monoclinic HfO2 [P21/c], Ru_Hf, net spin 1 μB at charge -1 and 0 μB at charge -2; HSE (remark: such barriers missed their lab check, and real ones can be far lower); classical capture barrier from the configuration-coordinate curves (electron capture at charge -1): 0.15 eV; Marcus capture barrier (electron capture at charge -1): 0.12 eV
Mo [Im-3m], free-standing 0.67 nm thick (110) film, 3 atomic layers, with 7.1 F atoms/nm² adsorbed in an ordered layer on the top face, 300 K, current along [1-1-1]; r²SCAN (remark: not checked against measurements); ballistic conductance per width: 8.29 G₀/nm; ballistic conductance per cross-sectional area: 0.959 ×10¹⁵ S/m²; ratio to the bulk's ballistic conductance per area: 0.797; ratio to the bulk's conductivity (at the same constant relaxation time): 0.537; ratio to the clean film's ballistic conductance (along the same crystal direction): 0.616
loss of one H atom from adsorbed SiH2I to the surface, forming SiHI* and H*, on Si-terminated TiSi2 (C54) (111); RPBE//rev-vdW-DF2; activation barrier from the adsorbed reactant: 0.27 eV
wurtzite-type AlN with indium substituted on 4.17% and lutetium on 4.17% of the cation sites, stress-free, one quasi-random Al44In2Lu2N48 cell; HSE (remark: this method missed its lab check); calculated band gap (counting any defect levels): 4.99 eV